Computed values

When BaCaSi in Pnma is calculated with r2SCAN, the bulk modulus is 33 GPa. When In2GeS in I-42d is calculated with PBEsol, the bulk modulus is 50 GPa.